Formula & System & Functional & Remark & Result \\
\hline
oxygen vacancy in amorphous gallium–zinc oxide (Ga:Zn atomic ratio 1:1) & simulation cell of 162 atoms, sample ID 8 & r²SCAN + transition-state theory & a learned potential made the glass; not checked against measurements & activation energy of the defect diffusion coefficient, charge +2, 100–400 °C 2.23 eV; common logarithm of the pre-exponential diffusion constant D₀ in cm² s⁻¹, charge state +2, 100 to 400 °C 0.4 \\
an O vacancy in amorphous In-Ga-Zn oxide (In:Ga:Zn = 1:2:1) & mean over samples & HSE06 (relaxed in HSE06) + transition-state theory with r²SCAN prefactors & a learned potential made the glass; not checked against measurements & activation energy of the defect diffusion coefficient, charge +2, 100–400 °C 1.52 eV \\
vacant O site in low-density amorphous InGaZnO4 (mass density 4.75 g/cm³) & simulation cell of 168 atoms, sample ID 6 & DD-PBE0 + transition-state theory with r²SCAN prefactors & a learned potential made the glass; not checked against measurements & activation energy of the defect diffusion coefficient, charge +2, 100–400 °C 1.97 eV; common logarithm of the pre-exponential diffusion constant D₀ in cm² s⁻¹, charge state +2, 100 to 400 °C -0.4 \\
H_i in a-In-Ga-Zn-O (In:Ga:Zn = 3:2:1) & simulation cell of 174 atoms, sample ID 5 & DD-PBE0 + transition-state theory with r²SCAN prefactors & a learned potential made the glass; the activation energy is too high, to judge by measurements & activation energy of the defect diffusion coefficient, charge +1, 100–400 °C 0.95 eV; common logarithm of the pre-exponential diffusion constant D₀ in cm² s⁻¹, charge state +1, 100 to 400 °C -2.1 \\
oxygen vacancy in amorphous indium–zinc oxide (In:Zn atomic ratio 1:5) & averaged over samples & DD-PBE0 + transition-state theory with r²SCAN prefactors & a learned potential made the glass; not checked against measurements & activation energy of the defect diffusion coefficient, charge +2, 100–400 °C 1.29 eV \\
an O vacancy in amorphous Ga-Zn oxide (Ga:Zn = 5:1) & 174-atom sample no. 8 & DD-PBE0 + transition-state theory with r²SCAN prefactors & a learned potential made the glass; not checked against measurements & activation energy of the defect diffusion coefficient, charge +2, 100–400 °C 1.85 eV; common logarithm of the pre-exponential diffusion constant D₀ in cm² s⁻¹, charge state +2, 100 to 400 °C -1.4 \\